DFT results

* TiIrCuAl (F-43m), (110) facet, film 4.3 angstroms in thickness: PBEsol work function φ 4.36 eV
* SrRhCoSi2 (I-4m2), (100) facet, film 6.0 angstroms in thickness: BLYP (remark: doubtful) work function φ 2.91 eV
* Ta3W2Ru (P4/mmm), (110) surface, 9.0 Å film: PBEsol work function φ 4.76 eV
* Ba2RhPdGa (P4/nmm), (100) facet, film 8.9 angstroms in thickness: r2SCAN+SOC work function φ 2.61 eV
* MnRh2Al3 (P4/mmm), (110) facet, film 8.3 angstroms in thickness: HSEsol (remark: doubtful) work function φ 4.92 eV
* PdNiCu2 (R-3m), (11-20) facet, film 7.8 angstroms in thickness: AM05 work function φ 4.33 eV
* BaPt2In (P6_3/mmc), (11-20) facet, film 11.6 angstroms in thickness: r2SCAN work function φ 3.22 eV
* MgLaPd (P-62m), (10-10) facet, film 13.2 angstroms in thickness: HISS work function φ 2.71 eV
* HfCuZn (P-62m), (10-10) facet, film 11.7 angstroms in thickness: BLYP work function φ 3.13 eV
* HfVO4 (P2/c), (010) facet, film 5.1 angstroms in thickness: PBEsol work function φ 4.96 eV
* RuCu, (11-20) film, about 8 Å thick, with Mn for the outermost Ru: LDA work function φ 4.04 eV
* SrZrPt2 (P4/mmm), (110) facet, film 9.6 angstroms in thickness: HSE06 work function φ 2.98 eV